With MACE-MPA-0 (machine-learned potential), we obtain for BiSn2Au (R3m) a bulk modulus of 50 GPa.